Calculated properties

HSE06-D3(BJ)//r²SCAN+rVV10 predicts that the reaction B-O-H* + Sn(NMe2)4 → B-O-Sn(NMe2)3* + HNMe2 (next cycle's ligand exchange; following O-H* + BCl3 → O-BCl2* + HCl and then O-BCl2* + H2O → O-BCl(OH)* + HCl and then O-BCl(OH)* + H2O → O-B(OH)2* + HCl; the grafted B is bonded to one O of the surface) on SiO$_2$(101) (α-cristobalite, 4.9 single silanols/nm²) (cell area 1.63 nm²) (remark: r2SCAN+rVV10 missed its lab check on barriers; a lower path may exist) has an activation energy from the adsorbed state of 0.42 eV, a relative energy of the TS (separated reactants = 0) of -1.04 eV, a ΔE‡_rev (adsorbed products → TS) of 1.12 eV and an overall energy barrier including desorption (largest rise from any state to a subsequent one) of 1.46 eV.
r²SCAN predicts that In-site-doped In$_2$O$_3$ (Ia-3) with [Bi]/([Bi] + [In]) = 1.56% (4.8×10²⁰ cm⁻³) (neutral dopants periodically arranged on sites of symmetry -3 with 6-fold oxygen coordination, undoped lattice constants from r2SCAN, SOC omitted) (remark: not checked against measurements; another form is close in energy, and other methods may prefer it; the conduction band edge is ill-defined) has a doping-induced shift of the lowest level of the split conduction band edge of -0.823 eV, a spectral weight carried by the lowest level arising from the conduction-band-edge splitting of 29 %, a ΔE of the second-lowest split CBM level (doped minus undoped) of 0.271 eV and a spectral weight of the second-lowest CBM-derived level of 70 %.
r²SCAN gives rs-AlN with 4.17 cation% In and 4.17 cation% Lu (fully relaxed Al$_{44}$In$_2$Lu$_2$N$_{48}$ supercell, one special quasi-random structure) (remark: not checked against measurements) a cell parameter a of 4.111 Å.
RPBE//rev-vdW-DF2 gives SiH3 adsorbed on Ir(211) precovered with 12.8 F per nm² (1.09 nm² cell) (remark: the same calculation in rev-vdW-DF2 missed its lab check on clean surfaces; the layer rearranges into a higher form than its reference, and a lower one may exist; a pose with a barely broken bond is lower; an adsorbed state may be short-lived) an E$_f$ (vs. SiH$_4$(g), H$_2$(g)) of -0.01 eV.
PBE0-D3(BJ)/SMD//B3LYP-D4 with no outer waters gives ligand substitution in water (C$_8$H$_4$O$_4$²⁻ + [Fe(H$_2$O)$_6$]³⁺ ⇌ [Fe(C$_8$H$_4$O$_4$)(H$_2$O)$_4$]⁺ + 2 H$_2$O) (ligand, in any protonation state: phthalate) (remark: the same calculation in ωB97M-V/SMD missed its lab check; the method's mean absolute error on like measurements is 10.0 log units) a log K for binding at 25 °C of 25.9.
LAK on r²SCAN geometries predicts that an O atom (neighbours Zn at 2.00 Å (which has 4 O), In at 2.11 Å (5 O), In at 2.19 Å (6 O), In at 2.41 Å (5 O); 3.24 Å from the defect) at an O vacancy (charge 0; the missing O was bonded to 3 In; nearest metals In at 1.7 Å, In at 1.8 Å, In at 2.1 Å, In at 3.5 Å and In at 3.8 Å) in a-InZnO (In:Zn = 5:1) (remark: such values missed their lab check; a learned potential made the glass; it may ionize in a larger cell) has a ¹⁷O quadrupole coupling C_Q (eQV_zz/h) of 1.08 MHz and an electric-field-gradient (EFG) asymmetry η of 0.19.
r²SCAN+rVV10 predicts that the removal of one surface atom as CoCl3(g) on initially bare Co(0001), after adsorbing 9.5 Cl per nm² (0.63 nm² cell) (remark: not checked against measurements; an upper bound) has an energy of removal at the most favourable site found, using surface ligands where any are needed of 4.52 eV.
rev-vdW-DF2//r²SCAN+rVV10 gives BCl$_3$ on the rutile GeO$_2$ (110) surface, bare (non-dissociative adsorption, θ = 0.93 nm⁻²) (remark: not checked against measurements; depends on the slab's thickness; at best metastable, as a reacted form is lower in r2SCAN+rVV10) an electronic adsorption energy ΔE$_{ads}$, exothermic negative of -0.58 eV.
ωB97M-V//ωB97X-D3(BJ) gives the reactant complex of the gas-phase oxidative addition NiCl2 + HBr → NiHBrCl2 (triplet) (remark: not checked against measurements) a H − H(separated reactants) at 298 K of -38.3 kJ mol⁻¹.
rev-vdW-DF2//r²SCAN+rVV10 predicts that Ti(NMe2)4 adsorbed on fluorinated rutile SnO2(110), with 4.7 terminal F and 4.7 bridging F per nm² (coverage 0.78 per nm², reacted: its Ti on 2 F, rearranged, and in the adsorbate 1 Ti-N bond opened and 1 N-N bond formed) (remark: not checked against measurements; electrons probably enter the slab's conduction band, so it's sensitive to the cell and method; depends on the slab's thickness; other products may be lower) has an energy change on reactive adsorption of the gas-phase molecule (negative if exothermic) of -3.20 eV.
HSE06 ΔSCF on r²SCAN+rVV10 geometries gives a C atom (bonded to H, 2 C and Hf) of intact adsorbed HfCp(NMe2)3 on hydroxylated monoclinic HfO2(001), with 7.6 bridging OH per nm² (coverage 0.95 per nm²) (remark: its lab check passed, but had no case like this; partly dissociated, with a bond stretched by over 18%; at best metastable, as a reacted form is lower) a C 1s BE (vs. E$_{vac}$ of the adsorbate-free surface, one-point calibration to experiment) of 288.70 eV.
optB86b-vdW gives a bilayer of SnSSe (Se-Sn-S from the bottom) on GaSe midway between AbbA BcA and AbbA CaB stacking (stacking listed bottom to top, anions in uppercase, layers strained to a common in-plane lattice constant) (remark: not checked against measurements; sensitive to the choice of valence shells) a relative energy (AbbA BcA stacking taken as zero) of 16.54 meV per unit cell and a d$_{int}$ (distance between the layers' facing atomic planes) of 3.271 Å.